Computed values

With HSE, we obtain for a complex of substitutional vanadium on the Si site and a vacant C site in 4H-SiC (4H polytype, charge +2, spin 1/2, on the hexagonal site of C and the quasi-cubic site of Si, about Cs symmetry, nucleus: V with 3 C at 1.93 to 2.06 Å, part of the defect and with the most spin) (remark: transition-metal guests' couplings missed their lab check; the orbital term is left out, and may be large) an A_iso(⁵¹V) of -64.3 MHz and a vanadium-51 axial hyperfine parameter b (with A∥ = a + 2b) of -82.6 MHz.
Calculations on substitutional vanadium on the Mg site in B1 MgO (charge +1, spin 1, about D4h symmetry, nucleus: V with 6 O at 2.02 to 2.08 Å, part of the defect and with the most spin) with PBEsol on HSE06 geometries (remark: transition-metal guests' couplings missed their lab check; the orbital term is left out, and may be large) yield an A_iso(⁵¹V) of -116 MHz and a vanadium-51 axial hyperfine parameter b (with A∥ = a + 2b) of 49.2 MHz.